DFT results

At the r2SCAN level, Co on Ga's site in beta-Ga2O3 (space group C2/m) (charge 0, on the Ga site with 6 O at 1.94 to 2.07 Å, atom: O with 3 Ga at 1.87 to 2.08 Å and 1 Co at 1.93 Å, 1.9 Å from the defect) (remark: the ground state's spin is unsure) shows an O Bader charge q (ground state) of -1.21 e and a defect-induced change in the Bader charge on oxygen of 0.10 e.
According to r2SCAN, the Hf-vacancy pair (Hf_Al–V_Al) in α-Al2O3 (charge -2, atom: O with 2 Al at 1.75 to 1.85 Å and 1 Hf at 1.89 Å, 1.9 Å from the defect) has an O Bader charge q (ground state) of -1.45 e and a defect-induced change in the Bader charge on oxygen of 0.22 e.
At the r²SCAN on r²SCAN+rVV10 geometries level, an O atom (in C9H17N2O3Zr; bonded to C and O, and to Zr of the surface) of the adsorbed product of the step O-Zr(C5H5)(NMe2)2* + O3 → O-Zr(C5H5)(NMe2)(NMeCH2-OOOH)* (earlier: ZrCp(NMe2)3 binds at O-H and loses NMe2 as HNMe2) on hydroxylated (-111) face of monoclinic-phase ZrO2 bearing 4.5 bridging OH groups per square nanometer (θ = 0.75 nm⁻²) (remark: the product may have lower forms) shows a ground-state q_Bader(O) of -0.64 e.
At the r²SCAN on r²SCAN+rVV10 geometries level, an O atom (bonded to N, and to Hf of the surface) of intact adsorbed N2O on hydroxylated (001) face of monoclinic-phase HfO2 bearing 7.6 bridging OH groups per square nanometer (θ = 0.95 nm⁻²) (remark: less sure, as electrons probably drifted into a level that the hole pulls down) shows an O Bader charge (core-hole state, incl. hole charge) of -0.24 e and an extra electrons in the adsorbate's Bader volumes with the core hole relative to the ground state (overestimate of charge transfer) of 0.15.
At the r²SCAN on r²SCAN+rVV10 geometries level, a surface O atom (bonded to H and Zn, and to Sn of the adsorbate; donating an H bond to O; 0.6 Å above the adsorbate-free surface's top heavy atom) beside the adsorbed product of the step O-SnCl3* + H2O → O-SnCl2(OH)* + HCl (earlier: SnCl4 binds at O-H and loses Cl as HCl) on (0001)-oriented wurtzite-phase ZnO, surface-hydroxylated to 5.6 bridging OH groups/nm² (θ = 0.92 nm⁻²) (remark: the slab has an unscreened polarization field; the product may have lower forms) shows a ground-state q_Bader(O) of -1.29 e and an O Bader charge (core-hole state, incl. hole charge) of -0.82 e.
At the r²SCAN on r²SCAN+rVV10 geometries level, a surface O atom (bonded to Si, and to Sb of the adsorbate; 0.4 Å below the adsorbate-free surface's top heavy atom) beside the adsorbed product of the step O-Sb(OEt)2* + H → O-Sb(OEt)(OCHMe)* + H2 (earlier: Sb(OEt)3 binds at O-H and loses OEt as EtOH) on α-cristobalite SiO2(101) surface with 4.9 single silanol groups per nm² (θ = 0.61 nm⁻²) (remark: the product may have lower forms) shows a ground-state q_Bader(O) of -1.47 e.